DFT results

AgScSnS4 (space group Imma) by DFT-r2SCAN → highest infrared-active longitudinal optical mode frequency 363 1/cm
trigonal Ba$_{5}$Ir$_{2}$O$_{9}$ (space group P321) by DFT-r2SCAN → highest infrared-active longitudinal optical mode frequency 633 1/cm
CaGe2O5 (space group P-1) by DFT-r2SCAN → highest infrared-active longitudinal optical mode frequency 854 1/cm
rhombohedral RbTi$_{2}$(PO$_{4}$)$_{3}$ (space group R-3c) by DFT-r2SCAN → highest infrared-active longitudinal optical mode frequency 1217 1/cm
monoclinic Sr$_{2}$BiFeO$_{6}$ (space group P2$_{1}$/c) by r2SCAN+U and HSE06 → highest infrared-active longitudinal optical mode frequency 648 1/cm
tetragonal Sr$_{5}$Mn$_{5}$O$_{13}$ (space group P4/m) by r2SCAN+U and PBEsol+U → highest infrared-active longitudinal optical mode frequency 718 1/cm
orthorhombic BaNd$_{2}$O$_{4}$ (space group Pnma) by DFT-r2SCAN → highest infrared-active longitudinal optical mode frequency 569 1/cm
stillwellite-type BaBAsO$_{5}$ by DFT-r2SCAN → highest infrared-active longitudinal optical mode frequency 1120 1/cm
NASICON-type NaTi$_{2}$(AsO$_{4}$)$_{3}$ by DFT-r2SCAN (remark: has imaginary modes) → highest infrared-active longitudinal optical mode frequency 1041 1/cm
monoclinic Y$_{2}$NiF$_{8}$ (space group C2/m) by r2SCAN+U and HSE06 → highest infrared-active longitudinal optical mode frequency 663 1/cm
stibivanite-2O (VSb$_{2}$O$_{5}$) by r2SCAN+U and PBEsol+U → highest infrared-active longitudinal optical mode frequency 1019 1/cm
Cu2As4S3Cl2 (space group P21/m) by r2SCAN and r2SCAN+rVV10 → highest infrared-active longitudinal optical mode frequency 377 1/cm